Simulation summary

HSE06 predicts that C substituting for N (site 4 of 4) in Sc6GaN7 [C2/m] (1 in 21) has a calculated widest band gap in the vicinity of the Fermi level of 0.871 eV and a calculated energy gap between occupied and unoccupied states of 0.000 eV.
r2SCAN predicts that the (11-20) surface of CaYSeS [R3m] (4.0 Å film) has an electronic DOS in a window of about ±0.2 eV centered on the Fermi energy of 0.833 states/eV per atom.
r2SCAN gives Y substituting for Tb in TbAl2 [Fd-3m] (25% Y) a cell spin magnetic moment of 19.41 μB and a largest single-site spin moment (m_max) of 6.006 μB.
r2SCAN predicts that the Nb₃AsP₂ (010) surface [Fdd2] (3.6 Å thin film) has a mean distance to the closest neighbouring atom of 2.463 Å, a z_max − z_min of the slab's atomic positions of 2.819 Å and a minimum distance between any two atoms of 2.428 Å.